Simulation summary

r2SCAN+D3(BJ) gives a 2D sheet of HfSSe (C2/m) (1 layer) an IP of 6.1 eV.